Formula; Symmetry; Case; Functional; Young's modulus (at small strain) [GPa]
ScAl3; Pm-3m, cubic; L1_2 structure, uniaxial tension along [221], all other stress components relaxed; r²SCAN; 199
Si2N2O; Cmc2_1, orthorhombic; sinoite structure, axes c < b < a, uniaxial tension along [100], other stresses relaxed; r²SCAN; 295
SiC; P6_3mc, hexagonal; 6H, tensile loading ∥ [0001], uniaxial stress state; r²SCAN; 570
HfC; Fm-3m, cubic; [111] tensile deformation with full transverse and shear relaxation; r²SCAN; 451